We ran r2SCAN+rVV10 on (NH4)2Se2 in Amm2 and found that its n-type DOS effective mass is 0.68 m_e, its effective density of states in the conduction band at 300 K is 1.4e+19 cm^-3, its energy separation to the next conduction band is 2.53 eV, its hole mass is 1.6 m_e, its m*_DOS,h is 2.7 m_e and its N_v at 300 K is 1.1e+20 cm^-3.

We ran r²SCAN on chalcopyrite CdSiAs2 and found that its n-type DOS effective mass is 0.082 m_e, its effective density of states in the conduction band at 300 K is 5.9e+17 cm^-3, its energy separation to the next conduction band is 0.29 eV, its hole mass is 0.29 m_e, its m*_DOS,h is 0.31 m_e and its N_v at 300 K is 4.4e+18 cm^-3.

We ran r2SCAN+rVV10 on CsEuAsS3 in P21/c and found that its n-type DOS effective mass is 2.4 m_e, its effective density of states in the conduction band at 300 K is 9e+19 cm^-3, its energy difference from the first conduction band to the next with the same spin is 0.00 eV, its energy separation to the opposite-spin conduction band minimum is 0.08 eV, its m*_DOS,h is 23 m_e and its N_v at 300 K is 2.8e+21 cm^-3.

When tetragonal CuScTe2 in #113 is calculated with r2SCAN+rVV10, the n-type DOS effective mass is 1.1 m_e, the effective density of states in the conduction band at 300 K is 3.1e+19 cm^-3, the energy separation to the next conduction band is 0.03 eV, the hole mass is 0.38 m_e, the m*_DOS,h is 0.56 m_e and the N_v at 300 K is 1.1e+19 cm^-3.

We ran r²SCAN on LaAgTiO4 in P4/nmm and found that its n-type DOS effective mass is 0.80 m_e, its effective density of states in the conduction band at 300 K is 1.8e+19 cm^-3, its energy separation to the next conduction band is 0.67 eV, its hole mass is 1.5 m_e, its m*_DOS,h is 5.4 m_e and its N_v at 300 K is 3.2e+20 cm^-3.

When monoclinic KCe2Cl6 in #15 is calculated with r2SCAN+U, the n-type DOS effective mass is 14 m_e, the effective density of states in the conduction band at 300 K is 1.3e+21 cm^-3, the energy difference from the first conduction band to the next with the same spin is 0.10 eV, the hole mass is 23 m_e, the m*_DOS,h is 14 m_e and the N_v at 300 K is 1.3e+21 cm^-3.

When trirutile LiFe2F6 in #136 is calculated with r2SCAN+U, the n-type DOS effective mass is 39 m_e, the effective density of states in the conduction band at 300 K is 6.1e+21 cm^-3, the energy difference from the first conduction band to the next with the same spin is 1.62 eV, the m*_DOS,h is 23 m_e, the N_v at 300 K is 2.8e+21 cm^-3 and the VB1–VB2 splitting in the spin channel of the VBM is 2.61 eV.

When V3O5F in P-1 is calculated with r2SCAN+U, the n-type DOS effective mass is 3.9 m_e, the effective density of states in the conduction band at 300 K is 1.9e+20 cm^-3, the energy difference from the first conduction band to the next with the same spin is 0.18 eV, the energy separation to the opposite-spin conduction band minimum is 1.03 eV, the hole mass is 6.1 m_e and the m*_DOS,h is 4.0 m_e.

We ran r2SCAN+rVV10 on monoclinic C13H15F3N2OS in #4 and found that its n-type DOS effective mass is 14 m_e, its effective density of states in the conduction band at 300 K is 1.3e+21 cm^-3, its energy separation to the next conduction band is 0.00 eV, its hole mass is 15 m_e, its m*_DOS,h is 10 m_e and its N_v at 300 K is 8e+20 cm^-3.

We ran r2SCAN+rVV10 on triclinic C26H36B10O8 in #2 and found that its n-type DOS effective mass is 4.5 m_e, its effective density of states in the conduction band at 300 K is 2.4e+20 cm^-3, its energy separation to the next conduction band is 0.09 eV, its hole mass is 1.9 m_e, its m*_DOS,h is 3.4 m_e and its N_v at 300 K is 1.6e+20 cm^-3.

When monoclinic KTl2Co2F7 in #5 is calculated with r2SCAN+U, the n-type DOS effective mass is 2.3 m_e, the effective density of states in the conduction band at 300 K is 8.9e+19 cm^-3, the energy difference from the first conduction band to the next with the same spin is 0.01 eV, the hole mass is 34 m_e, the m*_DOS,h is 19 m_e and the N_v at 300 K is 2.1e+21 cm^-3.

When orthorhombic Na2TiCl4 in #55 is calculated with r2SCAN+U, the n-type DOS effective mass is 17 m_e, the effective density of states in the conduction band at 300 K is 1.8e+21 cm^-3, the energy difference from the first conduction band to the next with the same spin is 0.00 eV, the hole mass is 16 m_e, the m*_DOS,h is 8.7 m_e and the N_v at 300 K is 6.5e+20 cm^-3.